Computed values

amorphous SiO2 with 4.1 F per nm², (cyclopentadienyl)tris(dimethylamido)hafnium adsorbed, 1.45 nm² cell, gas at 10 Pa
functional: transition-state theory on rev-vdW-DF2//r2SCAN+rVV10
remark: not checked against measurements; one patch of a glass that a learned potential made; the slab has a lower form
log10 of the equilibrium fractional coverage by the intact molecule, ignoring reactions (250 °C): -13.1

Ru(0001) (clean surface), tricarbonyl(trimethylenemethane)ruthenium adsorbed on a full inhibitor layer of 1-hexyne (bound by BuCCH → C6H9* + ½ H2; 6.3 per nm²), less one molecule per cell,, in-plane cell area 1.57 nm², pressure of the gas 10 Pa
functional: transition-state theory on rev-vdW-DF2//r2SCAN+rVV10
remark: not checked against measurements; with estimated vibrations
log10 of the equilibrium fractional coverage by the intact molecule, ignoring reactions (250 °C): -11.0

a-Si3N4 surface bearing 4.3 NH2 groups and 4.3 NH groups per nm², tris(cyclopentadienyl)lanthanum adsorbed, in-plane cell area 1.16 nm², pressure of the gas 10 Pa
functional: transition-state theory on rev-vdW-DF2//r2SCAN+rVV10
remark: not checked against measurements; one patch of a glass that a learned potential made; the slab has a lower form
log10 of the equilibrium fractional coverage by the intact molecule, ignoring reactions (250 °C): -2.2

pristine (100) surface of TiN, H2O adsorbed on a full inhibitor layer of acetic acid (bound by AcOH → C2H3O2* + ½ H2; 5.6 per nm²), in-plane cell area 1.78 nm², pressure of the gas 10 Pa
functional: transition-state theory on rev-vdW-DF2//r2SCAN+rVV10
remark: r2SCAN+rVV10 missed its lab check on layers' densities and losses
log10 of the equilibrium fractional coverage by the intact molecule, ignoring reactions (250 °C): -5.9

amorphous HfO2 with 6.7 OH per nm², tetrakis(tert-butoxo)hafnium adsorbed on a full inhibitor layer of bis(dimethylamino)dimethylsilane (bound by SiMe2(NMe2)2 + H* → SiC4H12N* + C2H7N; 1.7 per nm²), less one molecule per cell,, 1.19 nm² cell, gas at 10 Pa
functional: transition-state theory on HSE06-D3(BJ)//r2SCAN+rVV10
remark: not checked against measurements; crowded by its periodic images; one patch of a glass that a learned potential made; with estimated vibrations
log10 of the equilibrium fractional coverage by the intact molecule, ignoring reactions (250 °C): -1.9

W(110) (clean surface), HfI4 adsorbed on a full inhibitor layer of (dimethylamino)trimethylsilane (bound by SiMe3(NMe2) → SiC5H14N* + ½ H2; 2.0 per nm²), in-plane cell area 1.48 nm², pressure of the gas 10 Pa
functional: transition-state theory on r2SCAN+rVV10
remark: not checked against measurements; it binds more strongly between the inhibitors; with estimated vibrations
log10 of the equilibrium fractional coverage by the intact molecule, ignoring reactions (250 °C): -10.5

bare Cu(111), thiophene adsorbed, 0.88 nm² cell, gas at 10 Pa
functional: transition-state theory on r2SCAN+rVV10
log10 of the equilibrium fractional coverage by the intact molecule, ignoring reactions (250 °C): -4.3

Mo(110) (clean surface), MoCl5 adsorbed on a full inhibitor layer of butanethiol (bound by BuSH → C4H9S* + ½ H2; 5.9 per nm²), less one molecule per cell,, in-plane cell area 1.54 nm², pressure of the gas 10 Pa
functional: transition-state theory on optB88-vdW//r2SCAN+rVV10
remark: not checked against measurements; it binds more strongly between the inhibitors; the adsorbed precursor is ionized, so this holds only at about one per cell; with estimated vibrations
log10 of the equilibrium fractional coverage by the intact molecule, ignoring reactions (400 °C): -0.1

amorphous Al2O3 with 7.2 OH per nm², trimethylaluminium adsorbed, 1.11 nm² cell, gas at 10 Pa
functional: transition-state theory on ωB97M-V//r2SCAN+rVV10
remark: not checked against measurements; includes a surface proton's move; one patch of a glass that a learned potential made; the slab has a lower form
log10 of the equilibrium fractional coverage by the intact molecule, ignoring reactions (250 °C): 0.0

Cu2O(100) with 5.6×10¹⁴ cm⁻² bridging OH (copper native oxide model), bis(ethylcyclopentadienyl)ruthenium adsorbed on a full inhibitor layer of ethanol (bound by EtOH + OH* → C2H5O* + H2O; 5.6 per nm²), in-plane cell area 1.43 nm², pressure of the gas 10 Pa
functional: transition-state theory on HSE06-D3(BJ)//r2SCAN+rVV10
remark: not checked against measurements; with estimated vibrations
log10 of the equilibrium fractional coverage by the intact molecule, ignoring reactions (250 °C): -9.4